Simulation summary

ZnTe (#216), in tension along [100], other stresses relaxed by r2SCAN (remark: past the first instability in r2SCAN) => length of the most stretched Zn–Te bond at 45% tensile strain 2.973 Å, length of the most stretched Zn–Te bond at 47.5% tensile strain 2.986 Å